Relaxed structures from a DFT study of the etch step (*Ge)3GeBr + MeOH(g) → (*Ge)3Ge(OCH3) + HBr(g) (MeOH replacing Br) on Ge(111), with one Br on each top Ge atom

They can include metastable forms and reference structures, such as a clean host or a free molecule. Learned potentials proposed many of the starting structures, and made any amorphous part.

A slab (Br9CGe54H13O), relaxed in r2SCAN+rVV10 with the first 27 atoms held:
78
Lattice="11.9997 0 0 -5.9999 10.3921 0 0 0 27.5" pbc="T T F"
H 0 0 6
H 4 0 6
H 8 0 6
H -2 3.464 6
H 2 3.464 6
H 6 3.464 6
H -4 6.928 6
H 0 6.928 6
H 4 6.928 6
Ge 0 0 7.541
Ge 4 0 7.541
Ge 8 0 7.541
Ge -2 3.464 7.541
Ge 2 3.464 7.541
Ge 6 3.464 7.541
Ge -4 6.928 7.541
Ge 0 6.928 7.541
Ge 4 6.928 7.541
Ge 0 2.309 8.358
Ge 4 2.309 8.358
Ge 8 2.309 8.358
Ge -2 5.773 8.358
Ge 2 5.773 8.358
Ge 6 5.773 8.358
Ge -4 9.237 8.358
Ge 0 9.237 8.358
Ge 4 9.237 8.358
Ge 0.003 2.307 10.794
Ge 4.003 2.307 10.794
Ge 8.003 2.308 10.794
Ge -1.997 5.772 10.795
Ge 2.003 5.772 10.794
Ge 6.002 5.772 10.794
Ge -3.997 9.236 10.794
Ge 0.003 9.236 10.795
Ge 4.001 9.235 10.794
Ge 2.004 1.152 11.616
Ge 6.004 1.153 11.616
Ge 10.004 1.151 11.614
Ge 0.005 4.616 11.615
Ge 4.004 4.616 11.616
Ge 8.003 4.617 11.616
Ge -1.995 8.081 11.615
Ge 2.004 8.08 11.618
Ge 6.003 8.081 11.614
Ge 6.007 1.15 14.066
Ge 10.007 1.149 14.062
Ge 2.006 1.15 14.065
Ge 0.01 4.615 14.063
Ge 4.007 4.614 14.066
Ge 8.011 4.608 14.066
Ge -1.992 8.079 14.064
Ge 2.005 8.08 14.068
Ge 6.003 8.08 14.063
Ge -1.984 3.455 14.847
Ge 2.009 3.459 14.85
Ge -3.993 6.921 14.835
Ge 4.007 6.922 14.848
Ge -5.992 10.387 14.849
Ge -1.992 10.388 14.849
Ge 6.009 3.458 14.85
Ge 0.007 6.922 14.851
Ge 2.009 10.388 14.852
Br 0.004 0.001 17.157
Br 4.013 0 17.156
Br 9.982 3.449 17.153
Br 2.002 3.459 17.157
Br 5.998 3.451 17.162
Br 0.001 6.916 17.161
Br 4.014 6.919 17.156
Br -3.992 6.961 17.152
Br 2.009 10.391 17.158
H 7.966 4.675 18.778
H -2.128 5.701 19.635
O 8.197 4.446 19.684
C -3.035 5.51 20.222
H -3.611 6.44 20.291
H -2.742 5.213 21.228

A slab (Br9CGe54H13O), relaxed in r2SCAN+rVV10 with the first 27 atoms held:
78
Lattice="11.9997 0 0 -5.9999 10.3921 0 0 0 27.5" pbc="T T F"
H 0 0 6
H 4 0 6
H 8 0 6
H -2 3.464 6
H 2 3.464 6
H 6 3.464 6
H -4 6.928 6
H 0 6.928 6
H 4 6.928 6
Ge 0 0 7.541
Ge 4 0 7.541
Ge 8 0 7.541
Ge -2 3.464 7.541
Ge 2 3.464 7.541
Ge 6 3.464 7.541
Ge -4 6.928 7.541
Ge 0 6.928 7.541
Ge 4 6.928 7.541
Ge 0 2.309 8.358
Ge 4 2.309 8.358
Ge 8 2.309 8.358
Ge -2 5.773 8.358
Ge 2 5.773 8.358
Ge 6 5.773 8.358
Ge -4 9.237 8.358
Ge 0 9.237 8.358
Ge 4 9.237 8.358
Ge 0.003 2.308 10.795
Ge 4.003 2.308 10.795
Ge 8.003 2.307 10.794
Ge -1.998 5.772 10.794
Ge 2.003 5.771 10.795
Ge 6.003 5.772 10.794
Ge -3.997 9.236 10.794
Ge 0.003 9.236 10.794
Ge 4.004 9.237 10.794
Ge 2.005 1.153 11.616
Ge 6.004 1.152 11.617
Ge 10.004 1.153 11.616
Ge 0.004 4.616 11.616
Ge 4.005 4.616 11.617
Ge 8.004 4.615 11.612
Ge -1.995 8.08 11.614
Ge 2.006 8.08 11.613
Ge 6.005 8.081 11.615
Ge 2.007 1.153 14.066
Ge 6.008 1.156 14.067
Ge 10.006 1.156 14.066
Ge 0.006 4.615 14.066
Ge 4.01 4.616 14.067
Ge 8.009 4.619 14.059
Ge -1.995 8.082 14.063
Ge 2.009 8.083 14.062
Ge 6.008 8.081 14.064
Ge 2.009 3.462 14.847
Ge -3.991 6.926 14.847
Ge 0.01 6.927 14.838
Ge 4.01 6.925 14.846
Ge -5.993 10.39 14.846
Ge -1.99 10.39 14.847
Ge 2.009 10.39 14.847
Ge -1.994 3.463 14.854
Ge 6.013 3.465 14.852
Br 0.02 6.93 17.149
Br 2.005 3.456 17.157
Br 6.024 3.456 17.159
Br 9.969 3.466 17.157
Br 4.018 6.919 17.156
Br 8.017 6.861 17.15
Br -5.989 10.383 17.155
Br -1.994 10.375 17.157
Br 2.012 10.382 17.156
H -1.526 5.574 19.439
O 8.574 5.045 19.891
H -2.492 6.913 20.074
C -2.283 5.842 20.175
H 7.882 5.277 20.515
H -1.885 5.646 21.176

A slab (Br9CGe54H13O), relaxed in r2SCAN+rVV10 with the first 27 atoms held:
78
Lattice="11.9997 0 0 -5.9999 10.3921 0 0 0 27.5" pbc="T T F"
H 0 0 6
H 4 0 6
H 8 0 6
H -2 3.464 6
H 2 3.464 6
H 6 3.464 6
H -4 6.928 6
H 0 6.928 6
H 4 6.928 6
Ge 0 0 7.541
Ge 4 0 7.541
Ge 8 0 7.541
Ge -2 3.464 7.541
Ge 2 3.464 7.541
Ge 6 3.464 7.541
Ge -4 6.928 7.541
Ge 0 6.928 7.541
Ge 4 6.928 7.541
Ge 0 2.309 8.358
Ge 4 2.309 8.358
Ge 8 2.309 8.358
Ge -2 5.773 8.358
Ge 2 5.773 8.358
Ge 6 5.773 8.358
Ge -4 9.237 8.358
Ge 0 9.237 8.358
Ge 4 9.237 8.358
Ge 0.002 2.307 10.795
Ge 4.003 2.307 10.794
Ge 8.003 2.308 10.795
Ge -1.998 5.772 10.794
Ge 2.003 5.772 10.795
Ge 6.003 5.772 10.794
Ge -3.997 9.238 10.793
Ge 0.002 9.237 10.794
Ge 4.002 9.236 10.794
Ge 2.004 1.153 11.617
Ge 6.005 1.153 11.617
Ge 10.003 1.152 11.616
Ge 0.004 4.616 11.614
Ge 4.005 4.616 11.613
Ge 8.004 4.616 11.616
Ge -1.996 8.081 11.614
Ge 2.003 8.081 11.616
Ge 6.005 8.081 11.612
Ge 2.004 1.151 14.067
Ge 6.007 1.15 14.067
Ge 10.007 1.151 14.066
Ge 0.006 4.614 14.063
Ge 4.009 4.612 14.061
Ge 8.006 4.615 14.065
Ge -1.995 8.081 14.063
Ge 2.015 8.078 14.066
Ge 6.009 8.081 14.059
Ge -1.993 3.46 14.849
Ge 2.009 3.461 14.847
Ge -3.992 6.924 14.847
Ge 0.009 6.926 14.835
Ge 4.016 6.919 14.842
Ge -1.993 10.389 14.849
Ge 6.009 3.459 14.85
Ge -5.993 10.387 14.852
Ge 2.009 10.387 14.851
Br 4.005 6.956 17.147
Br 8.009 0.007 17.163
Br -1.993 3.455 17.157
Br 2.011 3.47 17.157
Br 6.003 3.466 17.157
Br -0.027 6.906 17.153
Br 7.999 6.925 17.154
Br -5.996 10.386 17.157
Br -1.989 10.386 17.157
H 1.917 8.065 18.797
H 2.081 5.866 19.524
O 2.275 7.944 19.683
C 1.804 6.7 20.179
H 0.716 6.696 20.314
H 2.272 6.549 21.151

A slab (Br8CGe54H12O), relaxed in r2SCAN+rVV10 with the first 27 atoms held:
76
Lattice="11.9997 0 0 -5.9999 10.3921 0 0 0 27.5" pbc="T T F"
H 0 0 6
H 4 0 6
H 8 0 6
H -2 3.464 6
H 2 3.464 6
H 6 3.464 6
H -4 6.928 6
H 0 6.928 6
H 4 6.928 6
Ge 0 0 7.541
Ge 4 0 7.541
Ge 8 0 7.541
Ge -2 3.464 7.541
Ge 2 3.464 7.541
Ge 6 3.464 7.541
Ge -4 6.928 7.541
Ge 0 6.928 7.541
Ge 4 6.928 7.541
Ge 0 2.309 8.358
Ge 4 2.309 8.358
Ge 8 2.309 8.358
Ge -2 5.773 8.358
Ge 2 5.773 8.358
Ge 6 5.773 8.358
Ge -4 9.237 8.358
Ge 0 9.237 8.358
Ge 4 9.237 8.358
Ge 0.005 2.311 10.794
Ge 4.003 2.295 10.784
Ge 8 2.311 10.794
Ge -1.998 5.773 10.795
Ge 2.004 5.775 10.793
Ge 6.001 5.775 10.793
Ge -4.004 9.229 10.8
Ge 0.007 9.23 10.799
Ge 4.002 9.238 10.796
Ge 2.004 1.149 11.611
Ge 6.005 1.149 11.612
Ge 10.004 1.158 11.61
Ge 0.006 4.62 11.615
Ge 4.004 4.601 11.582
Ge 8.002 4.62 11.614
Ge -1.997 8.08 11.621
Ge 2.012 8.08 11.633
Ge 5.994 8.08 11.635
Ge 4.007 4.605 14.012
Ge 2.012 1.164 14.06
Ge 6.003 1.161 14.062
Ge 10.005 1.167 14.058
Ge 0.011 4.622 14.064
Ge 8 4.624 14.064
Ge -1.995 8.082 14.074
Ge 2.026 8.079 14.092
Ge 5.986 8.085 14.095
Ge 0.012 0.016 14.83
Ge 4.008 0.001 14.847
Ge 8.005 0.009 14.831
Ge -1.993 3.476 14.844
Ge 2.018 3.472 14.84
Ge 5.999 3.469 14.84
Ge -4.002 6.935 14.846
Ge 0.014 6.933 14.844
Ge 4.008 6.863 14.873
O 4.011 6.367 16.571
Br 0.024 0.076 17.146
Br 8.012 0.058 17.147
Br 2.027 3.471 17.147
Br 5.992 3.468 17.147
Br -1.992 3.5 17.154
Br 0.061 6.935 17.159
Br 7.943 6.938 17.16
Br -1.987 10.38 17.156
C 4.002 7.232 17.702
H 4.844 7.927 17.681
H 3.066 7.792 17.76
H 4.091 6.588 18.578

A slab (Br8CGe54H12O), relaxed in r2SCAN+rVV10 with the first 27 atoms held:
76
Lattice="11.9997 0 0 -5.9999 10.3921 0 0 0 27.5" pbc="T T F"
H 0 0 6
H 4 0 6
H 8 0 6
H -2 3.464 6
H 2 3.464 6
H 6 3.464 6
H -4 6.928 6
H 0 6.928 6
H 4 6.928 6
Ge 0 0 7.541
Ge 4 0 7.541
Ge 8 0 7.541
Ge -2 3.464 7.541
Ge 2 3.464 7.541
Ge 6 3.464 7.541
Ge -4 6.928 7.541
Ge 0 6.928 7.541
Ge 4 6.928 7.541
Ge 0 2.309 8.358
Ge 4 2.309 8.358
Ge 8 2.309 8.358
Ge -2 5.773 8.358
Ge 2 5.773 8.358
Ge 6 5.773 8.358
Ge -4 9.237 8.358
Ge 0 9.237 8.358
Ge 4 9.237 8.358
Ge 0.003 2.308 10.795
Ge 4 2.315 10.799
Ge 8.004 2.304 10.794
Ge -1.993 5.772 10.794
Ge 2.007 5.77 10.793
Ge 6.005 5.771 10.796
Ge -4.006 9.234 10.8
Ge -0.009 9.24 10.784
Ge 4.005 9.233 10.793
Ge 10.006 1.149 11.614
Ge 2.004 1.153 11.621
Ge 6.002 1.153 11.611
Ge 0.009 4.616 11.615
Ge 4.01 4.623 11.633
Ge 8.009 4.613 11.61
Ge -1.999 8.081 11.613
Ge 1.991 8.087 11.582
Ge 5.999 8.073 11.634
Ge 1.995 8.085 14.011
Ge 6.013 1.141 14.059
Ge 10.009 1.145 14.064
Ge 2.009 1.153 14.074
Ge 0.015 4.617 14.065
Ge 4.019 4.633 14.092
Ge 8.018 4.609 14.058
Ge -1.984 8.077 14.062
Ge 5.997 8.064 14.094
Ge 6.02 3.447 14.829
Ge -1.979 3.454 14.844
Ge 2.022 3.465 14.845
Ge -3.98 6.919 14.833
Ge 0.02 6.927 14.841
Ge -5.988 10.38 14.844
Ge -1.989 10.385 14.847
Ge 2.012 10.375 14.838
Ge 3.952 6.956 14.872
O 3.519 7.185 16.571
Br 6.075 3.399 17.145
Br -3.935 6.885 17.149
Br 0.027 6.93 17.148
Br 2.018 10.358 17.145
Br -1.951 3.437 17.153
Br 2.062 3.505 17.16
Br 5.998 10.335 17.16
Br -1.995 10.384 17.156
H 4.491 5.711 17.687
C 4.288 6.784 17.7
H 5.231 7.333 17.75
H 3.688 7.023 18.579

A slab (Br8CGe54H12O), relaxed in r2SCAN+rVV10 with the first 27 atoms held:
76
Lattice="11.9997 0 0 -5.9999 10.3921 0 0 0 27.5" pbc="T T F"
H 0 0 6
H 4 0 6
H 8 0 6
H -2 3.464 6
H 2 3.464 6
H 6 3.464 6
H -4 6.928 6
H 0 6.928 6
H 4 6.928 6
Ge 0 0 7.541
Ge 4 0 7.541
Ge 8 0 7.541
Ge -2 3.464 7.541
Ge 2 3.464 7.541
Ge 6 3.464 7.541
Ge -4 6.928 7.541
Ge 0 6.928 7.541
Ge 4 6.928 7.541
Ge 0 2.309 8.358
Ge 4 2.309 8.358
Ge 8 2.309 8.358
Ge -2 5.773 8.358
Ge 2 5.773 8.358
Ge 6 5.773 8.358
Ge -4 9.237 8.358
Ge 0 9.237 8.358
Ge 4 9.237 8.358
Ge 0 2.304 10.794
Ge 4.007 2.318 10.801
Ge 8.002 2.306 10.795
Ge -2.001 5.772 10.794
Ge 2.002 5.768 10.796
Ge 6.001 5.773 10.794
Ge -3.987 9.245 10.784
Ge 0.008 9.233 10.798
Ge 3.998 9.232 10.793
Ge 10.001 1.147 11.616
Ge 2.008 1.158 11.614
Ge 6.005 1.15 11.62
Ge 0 4.613 11.61
Ge 4.003 4.626 11.638
Ge 8.001 4.615 11.614
Ge -1.996 8.081 11.611
Ge 2.005 8.07 11.63
Ge 6.017 8.09 11.581
Ge 6.016 8.087 14.01
Ge 1.999 1.145 14.064
Ge 6.007 1.141 14.073
Ge 10.001 1.14 14.066
Ge -0.007 4.607 14.059
Ge 4 4.628 14.099
Ge 7.998 4.613 14.063
Ge -2.009 8.077 14.06
Ge 2.013 8.054 14.087
Ge 9.995 3.449 14.844
Ge 1.998 3.454 14.835
Ge 6.001 3.452 14.842
Ge -0.013 6.918 14.828
Ge 7.99 6.924 14.839
Ge -1.998 10.384 14.847
Ge 2.006 10.365 14.847
Ge 6.005 10.376 14.843
Ge 4.061 6.957 14.869
O 4.452 7.258 16.567
Br -0.094 6.898 17.144
Br 7.965 6.924 17.146
Br -5.98 10.379 17.15
Br 9.98 3.431 17.154
Br 1.972 3.455 17.15
Br 5.996 3.468 17.158
Br 2.034 10.297 17.16
Br -1.989 10.39 17.156
H 2.678 6.903 17.616
C 3.755 6.733 17.692
H 3.95 5.664 17.805
H 4.138 7.264 18.564

A slab (Br8CGe54H12O), relaxed in r2SCAN+rVV10 with the first 27 atoms held:
76
Lattice="11.9997 0 0 -5.9999 10.3921 0 0 0 27.5" pbc="T T F"
H 0 0 6
H 4 0 6
H 8 0 6
H -2 3.464 6
H 2 3.464 6
H 6 3.464 6
H -4 6.928 6
H 0 6.928 6
H 4 6.928 6
Ge 0 0 7.541
Ge 4 0 7.541
Ge 8 0 7.541
Ge -2 3.464 7.541
Ge 2 3.464 7.541
Ge 6 3.464 7.541
Ge -4 6.928 7.541
Ge 0 6.928 7.541
Ge 4 6.928 7.541
Ge 0 2.309 8.358
Ge 4 2.309 8.358
Ge 8 2.309 8.358
Ge -2 5.773 8.358
Ge 2 5.773 8.358
Ge 6 5.773 8.358
Ge -4 9.237 8.358
Ge 0 9.237 8.358
Ge 4 9.237 8.358
Ge 0.003 2.307 10.795
Ge 4 2.315 10.8
Ge 8.004 2.304 10.794
Ge -1.994 5.772 10.794
Ge 2.006 5.771 10.793
Ge 6.004 5.77 10.796
Ge -4.005 9.234 10.799
Ge -0.008 9.242 10.784
Ge 4.005 9.232 10.793
Ge 10.006 1.148 11.615
Ge 2.003 1.152 11.621
Ge 6.002 1.154 11.612
Ge 0.008 4.615 11.614
Ge 4.008 4.623 11.634
Ge 8.009 4.613 11.61
Ge -1.998 8.081 11.612
Ge 1.991 8.088 11.581
Ge 6.001 8.072 11.633
Ge 1.993 8.086 14.011
Ge 2.007 1.149 14.075
Ge 6.012 1.143 14.061
Ge 10.009 1.143 14.065
Ge 0.014 4.616 14.064
Ge 4.015 4.631 14.093
Ge 8.017 4.608 14.058
Ge -1.983 8.077 14.061
Ge 5.996 8.061 14.091
Ge 6.018 3.45 14.83
Ge -1.98 3.452 14.844
Ge 2.018 3.46 14.844
Ge -3.978 6.919 14.83
Ge 0.02 6.926 14.84
Ge -5.989 10.375 14.845
Ge -1.988 10.385 14.846
Ge 2.011 10.376 14.839
Ge 3.951 6.956 14.869
O 3.533 7.205 16.569
Br 6.072 3.416 17.146
Br -3.914 6.89 17.146
Br 0.035 6.928 17.147
Br 2.013 10.364 17.146
Br -1.951 3.434 17.153
Br 2.052 3.496 17.159
Br 5.994 10.32 17.16
Br -1.992 10.388 17.156
H 4.34 5.665 17.721
C 4.277 6.756 17.696
H 5.284 7.18 17.705
H 3.735 7.103 18.577

A slab (Br8CGe54H12O), relaxed in r2SCAN+rVV10 with the first 27 atoms held:
76
Lattice="11.9997 0 0 -5.9999 10.3921 0 0 0 27.5" pbc="T T F"
H 0 0 6
H 4 0 6
H 8 0 6
H -2 3.464 6
H 2 3.464 6
H 6 3.464 6
H -4 6.928 6
H 0 6.928 6
H 4 6.928 6
Ge 0 0 7.541
Ge 4 0 7.541
Ge 8 0 7.541
Ge -2 3.464 7.541
Ge 2 3.464 7.541
Ge 6 3.464 7.541
Ge -4 6.928 7.541
Ge 0 6.928 7.541
Ge 4 6.928 7.541
Ge 0 2.309 8.358
Ge 4 2.309 8.358
Ge 8 2.309 8.358
Ge -2 5.773 8.358
Ge 2 5.773 8.358
Ge 6 5.773 8.358
Ge -4 9.237 8.358
Ge 0 9.237 8.358
Ge 4 9.237 8.358
Ge 0.005 2.312 10.794
Ge 4 2.294 10.784
Ge 8.001 2.311 10.794
Ge -1.996 5.773 10.795
Ge 2.004 5.778 10.794
Ge 6.001 5.773 10.793
Ge -4.002 9.229 10.8
Ge 0.009 9.23 10.799
Ge 4.004 9.239 10.796
Ge 2.002 1.148 11.614
Ge 6.003 1.15 11.61
Ge 10.004 1.159 11.61
Ge 0.007 4.621 11.615
Ge 4.003 4.6 11.582
Ge 8.003 4.62 11.614
Ge -1.994 8.08 11.621
Ge 2.015 8.083 11.635
Ge 5.996 8.078 11.634
Ge 4.005 4.603 14.011
Ge 2.006 1.16 14.063
Ge 5.998 1.163 14.058
Ge 10.004 1.168 14.059
Ge 0.012 4.624 14.065
Ge 8.001 4.622 14.063
Ge -1.989 8.082 14.074
Ge 2.031 8.085 14.095
Ge 5.99 8.079 14.093
Ge 0.005 0.008 14.834
Ge 4.005 0.001 14.847
Ge 8.001 0.017 14.83
Ge -1.991 3.477 14.844
Ge 2.017 3.469 14.84
Ge 5.998 3.47 14.837
Ge -3.995 6.933 14.843
Ge 0.021 6.935 14.846
Ge 4.01 6.86 14.87
O 3.992 6.369 16.569
Br -0.005 0.045 17.15
Br 7.983 0.099 17.146
Br 2.025 3.462 17.148
Br 5.99 3.483 17.144
Br -1.983 3.504 17.154
Br 0.087 6.947 17.16
Br 7.971 6.935 17.159
Br -1.995 10.383 17.157
H 3.266 8.034 17.607
C 4.016 7.245 17.692
H 5.005 7.692 17.814
H 3.787 6.631 18.565
